BaSrEuBiO$_6$ (P-1) by DFT (r2SCAN) -> formation energy -2.5 eV/atom
ilmenite-type manganese metagermanate (R-3) by hybrid DFT (HSE06) -> formation energy -1.8 eV/atom
Y$_3$Cu$_2$ (Cmmm) by DFT (r2SCAN) -> formation energy -0.2 eV/atom
Sc$_2$O$_3$ (scandia) (R-3c) by DFT (r2SCAN) -> formation energy -3.8 eV/atom; vs experimental value: Sc2O3 (Ia-3): formation enthalpy = -1918.8 kJ/mol (298 K)